First-principles data

[LDA] iron nickel boride (FeNiB2) (I-4m2), Cu incorporated on the Ni sublattice, 25% Cu-doped: D(E) averaged from about 0.4 eV below to about 0.4 eV above EF = 0.554 states/eV per atom, spin polarisation near the Fermi level = -19.92 %, total magnetization of the cell = 1.574 μ_B, maximum spin magnetic moment on a single atom = 0.501 μ_B
[r²SCAN] GeSi5N8 (I-4), Al incorporated on the Si sublattice (site 2 of 2), substitution level 1/10: total magnetization of the cell = 1 μ_B, maximum spin magnetic moment on a single atom = 0.070 μ_B
[PBE] Cr6Cu2CN (Fm-3m) (remark: doubtful: the cell and its end members may not have kept one structure): ΔH_mix relative to Cr3CuN (Pm-3m) and Cr3CuC (Pm-3m) = 1.083 meV/atom
[PBEsol] molybdenum carbide (Mo2C) (Pbcn), (010) surface, film 6.0 angstroms in thickness: mean nearest-neighbour (NN) spacing = 2.061 Å, height difference between the highest and lowest nuclei in the film = 4.604 Å, minimum atomic pair distance r_min = 2.026 Å